gas-phase protolysis MoHCp(CO)3 + HI → MoHI(CO)3 + CpH by transition-state theory with Eckart tunneling on ωB97M-V//ωB97X-D3(BJ) (remark: this method missed its lab check on rates) → log10 of the rate constant in cm³ molecule⁻¹ s⁻¹ (100 °C, high-pressure limit) -32.9, log10 of the rate constant in cm³ molecule⁻¹ s⁻¹ (200 °C, high-pressure limit) -28.8, log10 of the rate constant in cm³ molecule⁻¹ s⁻¹ (300 °C, high-pressure limit) -26.1, log10 of the rate constant in cm³ molecule⁻¹ s⁻¹ (400 °C, high-pressure limit) -24.2
polar orthorhombic (Pca21) ZrO2 with Eu on 6.25% of the cation sites and compensating vacancies on 1.56% of the O sites, stress-free, one quasi-random Zr30Eu2O63 cell, uniform polarization reversal with oxygen crossing the cation planes, through Pbcm by LDA (remark: the same calculation in r2SCAN+rVV10 missed its lab check; real films switch at far lower fields) → intrinsic coercive field from the path's steepest slope (forward) 16.7 MV/cm, intrinsic coercive field from the path's steepest slope (backward) 14.6 MV/cm
one Cl atom replacing one O atom in amorphous Ga-Zn oxide (Ga:Zn atomic ratio 2:1), O site, originally CN = 3 with r(O–Ga) = 1.84, 1.88 Å and r(O–Zn) = 1.96 Å by DD-PBE0 (remark: a learned potential made the glass; not checked against measurements; one site in one model) → Fermi level, counted upwards from the conduction band minimum, at which the ion takes two electrons and parts into a neutral O vacancy and a distant ion (charge +1) -0.52 eV
amorphous InGaZnO<sub>4</sub> with 6.9 OH/nm², gain peak (mostly the O-H stretch of OH bonded to Ga and W) in the infrared difference spectrum (after less before, reacting groups only, field normal to the surface, 20 cm-1 line width) of the step O-WF5* + H2O → O-WF4(OH)* + HF (earlier: WF6 binds at O-H and loses F as HF), cell area 1.2 nm² by r2SCAN+rVV10 (remark: not checked against measurements; one small patch, and a learned potential made the glass; the product may have lower forms) → infrared intensity gained (per cell, as that of one line of the same height) 59 km/mol
vacant O site with 2 neighboring Hf exchanged for 2 La near the boundary between an amorphous HfO<sub>2</sub> film and the underlying amorphous In<sub>2</sub>O<sub>3</sub>, a-HfO<sub>2</sub> side of interface 1, d = 5.4 Å by HSE06 (remark: one site in one model; a metastable level; involves a charge at which the stack's own anions bond to each other; this method missed its lab check) → transition level above valence band of amorphous In2O3 (+2/+1) 1.82 eV
amorphous indium zinc oxide with an atomic In:Zn ratio of 1:2, Zn atom (bonded to 5 O; to 4 O without the defect; 3.96 Å from the defect) at an O vacancy (charge 0; the missing O was bonded to 1 In and 3 Zn; nearest metals Zn at 1.5 Å, Zn at 1.7 Å, Zn at 1.8 Å, In at 2.8 Å and In at 2.9 Å) by HSE06 on r2SCAN geometries (remark: such values missed their lab check; a learned potential made the glass) → quadrupole coupling C_Q of ⁶⁷Zn -21.8 MHz
gaseous C15H39N4SbSi3 (SMILES C[Si](C)(C)[N]1CCN2CC[N]([Si](C)(C)C)[Sb]1[N]([Si](C)(C)C)CC2), from the crystalline phase in R-3 with Z<sub>prim</sub> = 2 by rev-vdW-DF2 → dipole moment 0.57 D, lowest harmonic wavenumber 24 cm-1, mean Sb-N bond length 2.079 Å, mean Si-N bond length 1.741 Å, mean Si-C bond length 1.884 Å
amorphous In-Ga-Zn oxide (In:Ga:Zn = 2:3:1), Ga atom (bonded to 5 O; 3.55 Å from the defect) at an O vacancy holding one H (charge -1; as H on metal; the missing O was bonded to 2 In and 2 Ga; nearest metals In at 1.6 Å, In at 2.1 Å, Ga at 2.2 Å, Ga at 2.3 Å and Zn at 3.4 Å) by HSE06 on r2SCAN geometries (remark: such values missed their lab check; a learned potential made the glass; metals trap two of the electrons, and in HSE06 such forms are almost never as stable as charge +1) → quadrupole coupling C_Q of ⁷¹Ga -20.0 MHz